When migration of S atoms through the bulk ruthenium lattice is calculated with DFT (r2SCAN) (remark: this method missed its lab check), the migration barrier of the S_Ru–V_Ru complex is 1.63 eV and the migration barrier of the S interstitial or interstitialcy is 0.90 eV.